Calculated properties

[ωB97M-V//ωB97X-D3(BJ)] gaseous TaEtCl⁻, triplet, anion of: chloro(ethyl)tantalum (remark: the singlet is spin-contaminated, so the true gap is probably about twice this; a ground state's spin is unsure): E(singlet) − E(triplet) = 0.22 eV
[r²SCAN-D4//ωB97X-D3(BJ)] gaseous TeCl⁺, triplet, cation of: tellurium monochloride (remark: the singlet is spin-contaminated, so the true gap is probably about twice this): E(singlet) − E(triplet) = 0.30 eV